Calculated properties

compound & case & functional & remark & core-level Ir 4f7/2 binding energy (from the Fermi level, calibrated to one measured line) [eV] & core-level Ir 4f7/2 binding-energy shift (relative to the substrate's own line) [eV] \\
\hline
bare Ir(111) & surface Ir atom (bonded to 9 Ir, and to N of the adsorbate; 0.1 Å above the adsorbate-free surface's top heavy atom; one of 2 alike) beside the adsorbed product of the step NH2* → NH* + H* (earlier: NH2 is adsorbed alone), coverage 0.98 per nm² & PBEsol ΔSCF on r2SCAN+rVV10 geometries & the product may have lower forms & 60.63 & -0.18 \\